PBEsol gives a substitutional zirconium impurity at the copper site in B2 PdCu (Pm-3m, #221) (1 out of 16) (remark: doubtful: the average over energy may be far from the value at the Fermi level itself, and can even change the other way) a mean density of states in a window of roughly ±0.4 eV centred on EF of 0.519 states/eV per atom.
PBEsol gives Cd3SSeTe (Imm2, #44) (remark: doubtful: it relaxed to a cell whose proportions differ from the given one's by over 8%) a volume of 28.9 A^3/atom.
HSE06 gives Pb2Ti3O8 (P-1) a theoretical largest eigenvalue gap in the neighborhood of the Fermi level of 3.146 eV and a theoretical electronic gap between occupied and empty levels of 3.146 eV.
HSE06 predicts that the (010) surface of YHOSe (P21/m) (17.8 Å film) has a surface energy per unit area of 0.63 J m⁻².
LDA gives a substitutional manganese impurity at the mercury site in wurtzite-stannite Cu2HgSiS4 (1 out of 4) a net spin magnetic moment per cell of 4.999 μ_B and a largest local magnetic moment (spin contribution) of 4.100 μ_B.
rev-vdW-DF2 predicts that a sheet of Sb6SeTe8 (C2/m) (1 layer) has an EA of 4.43 eV.
LDA predicts that Pt5S5Se3Te2 (P3m1, #156) has a mean density of states in a window of roughly ±0.4 eV centred on EF of 0.284 states/eV per atom.
PBEsol gives neutral tantalum on the molybdenum site in Ta2Mo2C3 (P-1, #2) (28-atom supercell, elemental reference states) a formation energy E_f of -0.92 eV.
PET-OMat-S (machine-learned potential) predicts that a neutral missing selenium atom (site 1 of 5) in Zn6Se5Te (Cm, #8) (36-atom supercell, elemental reference states) has a formation energy E_f of 3.23 eV.
r²SCAN gives a film with its surfaces parallel to the (010) planes of CaPtGa2 (~10 Å thick, outermost Ca replaced by Ba) (remark: doubtful) a mean density of states in a window of roughly ±0.2 eV centred on EF of 0.436 states/eV per atom.
PBEsol gives the (110) surface of Sr2In3Bi2 (C2/m) (4.7 Å film) (remark: doubtful) a mean density of states in a window of roughly ±0.2 eV centred on EF of 0.441 states/eV per atom.
PBEsol predicts that Mg2Ge2PSb2As (C2, #5) has a formation energy from the elements of -0.12 eV/atom.
r²SCAN gives the (001) surface plane of ZrVSb (I4/mmm, #139) (thickness t = 14.3 Å) a work function Φ of 3.25 eV.
HSE06 predicts that neutral arsenic on the rhodium site (12-fold site) in SrRh6As4 (P-6m2, #187) (33-atom simulation cell) has a mean density of states in a window of roughly ±0.4 eV centred on EF of 0.355 states/eV per atom.
r²SCAN gives MgLaZn (P-62m, #189) an a of 7.461 Å, a lattice constant c of 4.715 Å, a theoretical density of 5.010 g/cc, an average nearest-neighbor distance of 2.991 Å and a minimum atomic pair distance r_min of 2.915 Å.
EAM (force field) predicts that Pd2Pt5Au3Ag (Cm) has a shear modulus (VRH average) of 47.95 GPa, an aggregate Young's modulus Y (VRH) of 134.4 GPa, a frequency of the highest optical mode at Γ in the computed cell of 172.8 1/cm, a mixing enthalpy with respect to C2/m Pd2Au8Ag and C2/m Pd2Pt8Ag of 115.9 meV/atom, a Poisson's ratio (Hill) of 0.402 and an aggregate compressional wave velocity VP of 3.969 km s⁻¹.
HSE06 predicts that the (110) surface of PdAu3In (Cmcm) (8.0 Å film) has a work function Φ of 4.67 eV.
rev-vdW-DF2 predicts that MgY6Ru5 (Immm, #71) has a theoretical VBM–CBM gap of 0.00 eV.
PBEsol predicts that the (11-20) surface plane of RbLiGeF6 (P312, #149) (thickness t = 5.2 Å) has an E_vac − E_VBM of 8.98 eV.
r²SCAN gives the (110) surface plane of V2CrMn (Fm-3m, #225) (thickness t = 8.1 Å) an average nearest-neighbor distance of 2.420 Å, a geometric slab thickness excluding atomic radii of 6.030 Å and a minimum atomic pair distance r_min of 2.383 Å.
r2SCAN+rVV10 predicts that TiMo2NbSe8 (Pmm2, #25) has a formation energy from the elements of -0.87 eV/atom.
HISS gives neutral niobium on the aluminum site in Nb3Ru4Al (P4/mmm, #123) (32-atom simulation cell) a mean density of states in a window of roughly ±0.4 eV centred on EF of 0.476 states/eV per atom.
HSE06 predicts that a neutral lanthanum self-interstitial in La6Al2O (Fm-3m, #225) (36-atom simulation cell) has a mean density of states in a window of roughly ±0.4 eV centred on EF of 0.771 states/eV per atom.
PBEsol+SOC gives the (111) surface plane of L12 Pt3In (Pm-3m, #221) (thickness t = 4.6 Å) a theoretical VBM–CBM gap of 0.00 eV. In the lab, bulk Pt3In (Cu3Au type, Pm-3m) shows a band gap of 0 eV (a metal, no gap).
vdW-DF predicts that CoNi3Cu3 (Imm2, #44) has a mean density of states in a window of roughly ±0.4 eV centred on EF of 1.109 states/eV per atom, a spin polarization P close to the Fermi level of -44.60 % and a largest local magnetic moment (spin contribution) of 1.622 μ_B.
BEEF-vdW gives the (110) surface plane of CaY8 (I4/mmm, #139) (thickness t = 15.0 Å) a work function Φ of 2.94 eV.
r²SCAN gives a substitutional carbon impurity at the germanium site (site 1 of 11) in Ge11Si5 (P1, #1) (1 out of 44) an energy of substitution of 2.00 eV.
r2SCAN+SOC gives Y6NiIn2 (P-62m) a mean density of states in a window of roughly ±0.4 eV centred on EF of 1.223 states/eV per atom.
PBEsol gives MgCd4S3Se2 (R3m, #160) an elastic Debye temperature θD of 213.7 K.
PBEsol gives a neutral Rb vacancy in Rb2TeO4 (I4/mmm) (35-atom cell, from the pure elements) a formation energy E_f of 4.18 eV.
r²SCAN predicts that the (10-10) surface plane of BaCu2Al (P6_3/mmc, #194) (thickness t = 3.7 Å) has an average nearest-neighbor distance of 2.583 Å, a geometric slab thickness excluding atomic radii of 2.324 Å and a minimum atomic pair distance r_min of 2.370 Å.
r²SCAN gives a (010) film of La3Au2As4 (about 8 Å thick (on the ordered crystal's own axes)) a work function Φ of 3.96 eV.